Simulation summary

ωB97M-V/SMD//B3LYP-D4 with no outer waters run on aqueous [Al(H2NSO3)(H2O)5]²⁺, octahedral, singlet, ligand bound by 1 sulfuryl O; ligand, in any protonation state: sulfamate finished: Wiberg bond order from Al to the ligand's sulfuryl O = 0.44, lowest Wiberg bond order from Al to water = 0.36, highest Wiberg bond order from Al to water = 0.38